First-principles data

With DFT (r2SCAN), we obtain for the (11-20) surface of NiF3 (R-3) (9.6 Å film) a calculated band-gap energy of 0.2 eV.